crystal	space group	case	theory	remark	result
aqueous [VO(C6H5O2)(OH)2]	-	tetrahedral, singlet, ligand bound by 1 phenolic O, protonated at phenolic O; ligand, in any protonation state: catecholate	ωB97M-V/SMD//B3LYP-D4 with 12 explicit outer waters	-	total intrinsic atomic orbital (IAO) charge on the outer waters 0.17 e
reaction MoCp(CO)(NO)* → Mo(CO)(NO)* + (Cp)* on Mo(321)	-	-	RPBE//rev-vdW-DF2	this method puts whole depositions too far uphill	reaction energy with each species adsorbed separately -0.91 eV
thermal ALD of rhodium on Rh(111) with [RhCl(PF₃)₂]2 as the precursor and Zn(C₂H₅)₂ as the co-reactant	-	doses: 10 Pa for 2 s then 100 Pa for 10 s, with 5 s purges	a mean-field microkinetic model on RPBE//rev-vdW-DF2 (worse than guessing on published processes)	this model missed its lab check; saturation is unsure, as dense layers rebuild the surface; unlimited, CVD-like growth from an endless supply of gas, with solid C favoured	net Rh GPC at 400 °C 5.5 atoms/nm²
aqueous [Ru(C2H3N3)2(H2O)4]³⁺	-	octahedral, doublet, ligand bound by 2 ring N, protonated at ring N ×2; ligand, in any protonation state: 1,2,4-triazole	B3LYP-D4/C-PCM with 12 explicit outer waters	-	mean ruthenium–ring nitrogen bond length 2.024 Å; average Ru–O_w bond distance 2.080 Å; total number of HBs donated to the outer solvating waters 9; count of accepted hydrogen bonds from outer-sphere water 2
InGaZnO₄ in a low-density amorphous state at 5.24 g/cm³	-	Zn atom (bonded to 4 O; 3.32 Å from the defect) at an O vacancy holding one H (charge +1; as H on metal; the missing O was bonded to 2 Ga and 2 Zn; nearest metals Ga at 1.8 Å, Ga at 1.9 Å, Zn at 2.6 Å, Zn at 3.3 Å and Zn at 3.6 Å)	r2SCAN meta-GGA	not checked against measurements; a learned potential made the glass; without the cell's charged background, about 0.2 eV higher per unit of positive charge; with the core hole its sign may differ	ΔE_B(Zn 1s, initial state) with respect to the pristine-film Zn average 0.27 eV; initial-state Zn 1s core-level binding energy shift relative to the same atom in the defect-free structure 0.23 eV
a free-standing (-111) film of 5 cation layers cut from monoclinic (P21/c) ZrO2	-	with 1 HCl taken up on each face per 44 Å² cell	r2SCAN+rVV10	not checked against measurements	ECN of cation layer 1 from each surface, averaged over the two sides 6.3; ECN of cation layer 2 from each surface, averaged over the two sides 6.8; ECN of cation layer 3 from each surface, averaged over the two sides 6.7
free-standing (10-10) film of 4 cation layers cut from hexagonal (P-3m1) La2O3	-	pristine surface, indexed using lattice parameters 3.9, 3.9 and 6.1 Å	r2SCAN+rVV10	this method missed its lab check; it may have no barrier to the lower form; only metastable	deviation of the cation interplanar spacing d_1,2 from its bulk value (planes indexed from the higher-vacuum-level surface) -1.6 %; deviation of the cation interplanar spacing d_2,3 from its bulk value (planes indexed from the higher-vacuum-level surface) 2.1 %; deviation of the cation interplanar spacing d_3,4 from its bulk value (planes indexed from the higher-vacuum-level surface) -1.6 %
organosilicate glass (SiCOH) with 25% of its bridges as Si-CH₂-Si (Si₃₂C₁₆O₄₈H₃₂ model)	-	one NO molecule, at one supercell's bottleneck, ringed by 7 Si and 7 O atoms and centred 2.4 Å from the nearest atom of the empty host, with a closest N–O contact of 2.57 Å	r2SCAN on r2SCAN+rVV10 geometries	not checked against measurements; the glass is a bond-switching model; the search can miss sites where the gas takes an electron or reacts	activation energy for permeation, from the gas phase to the top of the easiest path through the glass 0.44 eV; activation energy for diffusion, from the most stable site to the top of the easiest path through the glass 0.54 eV
TiN(111), with a full layer of O in the places of the next N, and H on one O in three	-	C atom (in C4HF5, which has no bond to the surface; bonded to 2 F and C; one of 2 alike) of reacted hexafluorobutadiene (split into C4HF5 (with H from the slab, with no bond to the surface) and HF (with H from the slab, with no bond to the surface)), coverage 1.08 per nm²	r2SCAN on r2SCAN+rVV10 geometries	an idealized termination; other products may be lower	Q_Bader of C (ground state) 1.01 e; CLS_max − CLS_min for C 1s over like atoms (initial state) 0.18 eV
amorphous In₂O₃ (a-In₂O₃)	-	O atom (bonded to 3 In; 3.62 Å from the defect) at an O vacancy (charge 0; the missing O was bonded to 4 In; nearest metals In at 1.6 Å, In at 1.8 Å, In at 2.2 Å, In at 2.5 Å and In at 3.6 Å)	HSE06 on r2SCAN geometries	such values missed their lab check; a learned potential made the glass	electric quadrupole coupling constant C_Q of the O-17 nucleus 5.15 MHz
gaseous SnH2(CO)	-	name: carbonyldihydridotin	ωB97M-V//ωB97X-D3(BJ)	-	C-centred 2p character of the orbital holding the additional electron in the structurally relaxed anion 37 %; Sn-centred 5p character of the orbital holding the additional electron in the structurally relaxed anion 31 %; O-centred 2p character of the orbital holding the additional electron in the structurally relaxed anion 19 %; C-centred 2s character of the orbital holding the additional electron in the structurally relaxed anion 4 %; fraction of the relaxed anion's excess-electron orbital outside the occupied free-atom shells 8 %; RMS radius of the excess-electron orbital in the relaxed anion 2.2 Å
atomic oxygen on Pt(111)	-	O coverage 2.1 atoms/nm², lowest-energy site	r2SCAN+rVV10 on rescaled rev-vdW-DF2 geometries	the same calculation in rev-vdW-DF2 missed its lab check on pure metals	energy of adsorption per O atom from H₂O gas with release of H₂ gas (negative for an exothermic process) 1.07 eV
gas-phase ion-pair formation e⁻ + ZnCl(acac) → Zn(acac)⁺ + Cl⁻ + e⁻	-	acac: acetylacetonato	PBE0-D3(BJ)//ωB97X-D3(BJ)	not checked against measurements	E_th (thermochemical, 0 K) 7.85 eV
the B20 CoSi(001) / 15.6 O atoms per nm² / B20 CoSi(001) junction	-	listed from the bottom up, close-packed rows parallel	RPBE	the same calculation in r2SCAN missed its lab check; an idealized interface; the parted faces rebuild; a lower structure may exist	W_sep (weakest cleavage plane) 0.68 J m⁻²
amorphous Si2N2O with 1.7 NH2, 3.4 OH and 3.4 NH per nm²	-	methylsilane adsorbed, 1.18 nm² cell, gas at 10 Pa	transition-state theory on ωB97M-V//r2SCAN+rVV10	not checked against measurements; one patch of a glass that a learned potential made; the slab has a lower form	log₁₀ of the equilibrium fractional surface coverage of the undissociated molecule at 250 °C, reactions excluded -7.3
dissociative electron attachment to gas-phase TaCl₂(OH) forming OH⁻ and TaCl₂	-	-	ωB97M-V//ωB97X-D3(BJ)	not checked against measurements; a ground state's spin is unsure; spin-contaminated	E_th (thermochemical, 0 K) 3.86 eV
ZB GaN containing zirconium dopants on 6.25% of cation sites and compensating cation vacancies at a site fraction of 2.08%	-	cell and ions relaxed to zero stress, single Ga₄₄Zr₃N₄₈ SQS cell	DFT-LDA	not checked against measurements	unit-cell edge length a 4.488 Å
amorphous mixed oxide of indium, gallium and zinc in the atomic proportions 2:1:3	-	O atom (bonded to 1 Ga and 2 Zn at 1.90 to 1.92 Å), defect-free quenched configuration #2	LAK on r2SCAN geometries	such values missed their lab check; a learned potential made the glass	electric quadrupole coupling constant C_Q of the O-17 nucleus 4.49 MHz
methylated amorphous SiO2 (a model of SiOCH), with 2.8 Si-CH3 and 1.4 OH per nm²	-	reaction C-H* + RuO4 → C-(RuO4·H)* at a full inhibitor layer of HCOOH (bound by HCOOH + OH* → CHO2* + H2O; 1.4 per nm²), less one molecule per cell,, 1.45 nm² cell	rev-vdW-DF2//r2SCAN+rVV10	not checked against measurements; one patch of a glass that a learned potential made; the slab may have a lower form	saddle-point energy relative to the isolated reactants 0.82 eV; E_a from the adsorbed state 1.25 eV; shift of the transition-state energy by the inhibitor, inhibited less uninhibited surface, each at its best site 0.00 eV; reaction energy from the separated reactants to the adsorbed products -0.63 eV
cubic AlNi	Pm3̄m	iridium dopant on an aluminum site	r2SCAN meta-GGA	not checked against measurements	formation energy relative to the most stable Ir site in the extreme Ni-rich limit, where a native defect has zero formation energy 0.66 eV; formation energy relative to the most stable Ir site in the extreme Al-rich limit, where a native defect has zero formation energy 2.71 eV; formation energy relative to the most stable Ir site, at the midpoint of the chemical potential range 1.68 eV
H at an interstitial site in amorphous In-Ga oxide (In:Ga = 1:1 at. ratio)	-	180-atom supercell, sample 8, E_F at the CBM, referenced to ½H₂	r2SCAN meta-GGA	a learned potential made the glass; not checked against measurements	formation energy at the most stable site in charge state +1 -1.23 eV; most-stable-site formation energy (charge -1, only hydridic H counted at -1) 1.18 eV; most-stable-site formation energy (charge -1, OH plus two adjacent trapped electrons) 1.01 eV
Ge-I	-	tantalum on a lattice site, q = -1, S = 2/2, without phonon–carrier scattering, n_def = 1×10²⁰ cm⁻³	r2SCAN + T-matrix and Boltzmann transport	this method missed its lab check on dopants that give free carriers; leaves out scattering by the defect's spin or reorientation	lattice thermal conductivity at 300 K with defect scattering from the mass difference only 41.6 W m-1 K-1; phonon thermal conductivity at 300 K with defect-induced force-constant changes but no mass difference 38.8 W m-1 K-1
GaN (0001) face covered with adsorbed hydrogen	-	reaction NH3(g) + H* → NH2* + H2(g) (exchange with a surface group; the molecule's H atom bonds to the surface group's H atom, and the rest of the molecule stays on the surface) at a surface Ga atom, 0.75 ML H coverage, 1.05 nm² surface cell	transition-state theory on ωB97M-V//r2SCAN+rVV10	not checked against measurements	log₁₀ of the rate of crossing the barrier from the gas, per free site, in s⁻¹, at p = 1 Torr and T = 700 °C 4.9; log₁₀ of the rate of crossing the barrier from the gas, per free site, in s⁻¹, at p = 1 Torr and T = 900 °C 4.8; log₁₀ of the rate of crossing the barrier from the gas, per free site, in s⁻¹, at p = 1 Torr and T = 1100 °C 4.8; log10 k (s⁻¹) for barrier crossing from the adsorbed state, 700 °C 5.3; log10 k (s⁻¹) for barrier crossing from the adsorbed state, 900 °C 6.8; log10 k (s⁻¹) for barrier crossing from the adsorbed state, 1100 °C 7.9
cubic BN	-	phosphorus dopant on a nitrogen site	r2SCAN meta-GGA	-	no. of unpaired e⁻ (charge +1) 1; no. of unpaired e⁻ (charge 0) 0.0; local magnetic moment on the P atom in charge state +1, within its PAW sphere 0.16 μB